Simulation summary

Task: estimate the rev-vdW-DF2 result for ordered NbWSe2.5Te1.5 (P3m1, #156).
Answer: near-Fermi-level density of states (DOS, window half-width ≈ 0.4 eV) 0.441 states/eV per atom

Q: What does vdW-DF-C09 give for Fe2Co2PtNi (P4mm)?
A: The near-Fermi-level density of states (DOS, window half-width ≈ 0.4 eV) is 0.915 states/eV per atom, the near-E_F spin polarization is -52.37 % and the largest single-site spin moment (m_max) is 2.825 μ_B.

Q: What does rVV10 give for Ta substituting for Nb in NbWS4 (P-6m2) (1 in 4)?
A: The near-Fermi-level density of states (DOS, window half-width ≈ 0.4 eV) is 0.358 states/eV per atom.

Task: estimate the rSCAN result for TiNbFe4 (P6_3mc, #186) (remark: doubtful).
Answer: near-Fermi-level density of states (DOS, window half-width ≈ 0.4 eV) 0.909 states/eV per atom, near-E_F spin polarization -6.54 % and largest single-site spin moment (m_max) 2.052 μ_B

Task: estimate the LAK result for V_Se[0] (site 4 of 4) in ordered Ta0.5Nb0.5WSe4 (P-6m2, #187) (36-atom supercell).
Answer: near-Fermi-level density of states (DOS, window half-width ≈ 0.4 eV) 0.388 states/eV per atom

Q: What does optB86b-vdW give for PdSe2 (Pa-3)?
A: The near-Fermi-level density of states (DOS, window half-width ≈ 0.4 eV) is 0.576 states/eV per atom.

Q: What does LDA give for Ta4C3Si (P6_3/mmc, #194)?
A: The near-Fermi-level density of states (DOS, window half-width ≈ 0.4 eV) is 0.360 states/eV per atom.

Q: What does PBE give for Y_Sr in Sr2TiNbO6 (I4/m, #87) (Y doping level: 25%)?
A: The near-Fermi-level density of states (DOS, window half-width ≈ 0.4 eV) is 0.311 states/eV per atom.